{"compound": "zirconium manganese arsenide Zr5MnAs3", "space_group": "P63/mcm", "method": "r2SCAN + SOC", "m_orb(Mn) for M ∥ a [μ_B]": 0.014}
{"compound": "Cr2Rh8Pt intermetallic", "space_group": "C2/m", "method": "DFT-r2SCAN", "principal component of the electric field gradient at the platinum site [×10²¹ V/m²]": -1.51, "quadrupole asymmetry parameter for platinum": 0.70}